{"formula": "CsTb7Ni4Cu12Si14Sb2", "sg": "P4/mmm", "xc": "r2SCAN meta-GGA", "flatness of the Wulff construction": 5.29, "proportion of the equilibrium particle surface occupied by the dominant facet type [%]": 74, "average surface energy γ_avg of the Wulff particle [J/m2]": 0.60, "sphericity of the Wulff shape": 0.60}
{"formula": "ScAlW₃O₁₂", "sg": "#198", "xc": "GGA-PBEsol", "remark": "with most of the surface rearranged", "flatness of the Wulff construction": 1, "elongation of the Wulff shape": 1, "sphericity of the Wulff shape": 0.95}
{"formula": "K₃CaY₃Sc₆Ni₆Bi₈Se₃", "sg": "#156", "xc": "r2SCAN+rVV10", "flatness of the Wulff construction": 5.06, "proportion of the equilibrium particle surface occupied by the dominant facet type [%]": 73, "average surface energy γ_avg of the Wulff particle [J/m2]": 0.41, "5 nm particle formation energy [eV atom⁻¹]": -0.848, "sphericity of the Wulff shape": 0.61}
{"formula": "La5Ni2PtGa2Si3BrF", "sg": "P3m1", "xc": "r2SCAN+rVV10", "flatness of the Wulff construction": 3.75, "proportion of the equilibrium particle surface occupied by the dominant facet type [%]": 62, "average surface energy γ_avg of the Wulff particle [J/m2]": 0.68, "5 nm particle formation energy [eV atom⁻¹]": -1.141, "sphericity of the Wulff shape": 0.70}
{"formula": "CdBeSe2", "sg": "Pna21", "xc": "r2SCAN+rVV10", "flatness of the Wulff construction": 1.02, "average surface energy γ_avg of the Wulff particle [J/m2]": 0.58, "5 nm particle formation energy [eV atom⁻¹]": -0.711}
{"formula": "ReTeSe", "sg": "F-43m", "xc": "r2SCAN+rVV10", "flatness of the Wulff construction": 1, "elongation of the Wulff shape": 1, "5 nm particle formation energy [eV atom⁻¹]": -0.152}
{"formula": "CsCu₂NbSe₂S₂", "sg": "#40", "xc": "r2SCAN+rVV10", "flatness of the Wulff construction": 2.01, "proportion of the equilibrium particle surface occupied by the dominant facet type [%]": 48, "average surface energy γ_avg of the Wulff particle [J/m2]": 0.39}
{"formula": "Zr₄Nb₄Si₈Sb₄Se₃S", "sg": "#99", "xc": "r2SCAN meta-GGA", "flatness of the Wulff construction": 7.63, "proportion of the equilibrium particle surface occupied by the dominant facet type [%]": 80, "average surface energy γ_avg of the Wulff particle [J/m2]": 0.45, "5 nm particle formation energy [eV atom⁻¹]": -0.721, "sphericity of the Wulff shape": 0.51}
{"formula": "LiReO₄", "sg": "#110", "xc": "r2SCAN meta-GGA", "flatness of the Wulff construction": 1}
{"formula": "Pb₂Sc₁₄N₁₀S₃", "sg": "#187", "xc": "r2SCAN meta-GGA", "flatness of the Wulff construction": 3.51, "proportion of the equilibrium particle surface occupied by the dominant facet type [%]": 66, "average surface energy γ_avg of the Wulff particle [J/m2]": 0.73, "5 nm particle formation energy [eV atom⁻¹]": -1.823, "sphericity of the Wulff shape": 0.68}
{"formula": "TlLa₄AlTiTa₄O₂₀", "sg": "#4", "xc": "r2SCAN meta-GGA", "flatness of the Wulff construction": 2.15, "proportion of the equilibrium particle surface occupied by the dominant facet type [%]": 53, "average surface energy γ_avg of the Wulff particle [J/m2]": 0.80}
{"formula": "Sc₂W₃O₁₂", "sg": "#198", "xc": "r2SCAN meta-GGA", "remark": "with most of the surface rearranged", "flatness of the Wulff construction": 1, "elongation of the Wulff shape": 1}
{"formula": "CsSr₂LaRu₄Ir₄Si₄As₄", "sg": "#99", "xc": "r2SCAN meta-GGA", "flatness of the Wulff construction": 3.93, "average surface energy γ_avg of the Wulff particle [J/m2]": 0.68, "5 nm particle formation energy [eV atom⁻¹]": -0.660}
{"formula": "ZnInPS", "sg": "#160", "xc": "r2SCAN+rVV10", "flatness of the Wulff construction": 1, "average surface energy γ_avg of the Wulff particle [J/m2]": 0.69}
{"formula": "Sc₅Zr₁₁HgB₃₀Bi", "sg": "#156", "xc": "r2SCAN meta-GGA", "flatness of the Wulff construction": 13.85, "proportion of the equilibrium particle surface occupied by the dominant facet type [%]": 88, "average surface energy γ_avg of the Wulff particle [J/m2]": 0.55}
{"formula": "Ag₂CdSnSe₂S₂", "sg": "#5", "xc": "r2SCAN+rVV10", "flatness of the Wulff construction": 1.4, "proportion of the equilibrium particle surface occupied by the dominant facet type [%]": 34, "average surface energy γ_avg of the Wulff particle [J/m2]": 0.48}
{"formula": "CsHf₈Nb₈Si₁₆Sb₉Te₇", "sg": "#8", "xc": "r2SCAN+rVV10", "flatness of the Wulff construction": 6.86, "average surface energy γ_avg of the Wulff particle [J/m2]": 0.44, "5 nm particle formation energy [eV atom⁻¹]": -0.484}
{"formula": "Rb₂Te₃", "sg": "#36", "xc": "r2SCAN+rVV10", "flatness of the Wulff construction": 1.07}
{"formula": "ZnTa₂₇WSi₈N₄₀", "sg": "#160", "xc": "r2SCAN meta-GGA", "remark": "with most of the surface rearranged", "flatness of the Wulff construction": 21.34, "proportion of the equilibrium particle surface occupied by the dominant facet type [%]": 92, "average surface energy γ_avg of the Wulff particle [J/m2]": 0.33, "sphericity of the Wulff shape": 0.29}
{"formula": "SnTe", "sg": "R3m", "xc": "r2SCAN+rVV10", "flatness of the Wulff construction": 1.02}
{"formula": "SnSb₂O₃(TeO₃)", "sg": "#12", "xc": "r2SCAN meta-GGA", "flatness of the Wulff construction": 1.11, "elongation of the Wulff shape": 1.63, "5 nm particle formation energy [eV atom⁻¹]": -1.274}
{"formula": "CsAsS6", "sg": "Pmn21", "xc": "r2SCAN+rVV10", "flatness of the Wulff construction": 1.03}
{"formula": "LuO(OH)", "sg": "#38", "xc": "r2SCAN meta-GGA", "remark": "with most of the surface rearranged", "flatness of the Wulff construction": 1.22, "proportion of the equilibrium particle surface occupied by the dominant facet type [%]": 33, "average surface energy γ_avg of the Wulff particle [J/m2]": 0.73, "5 nm particle formation energy [eV atom⁻¹]": -2.597}
{"formula": "Y₁₇Zr₂N₂₁", "sg": "#47", "xc": "r2SCAN meta-GGA", "flatness of the Wulff construction": 3.82, "proportion of the equilibrium particle surface occupied by the dominant facet type [%]": 71}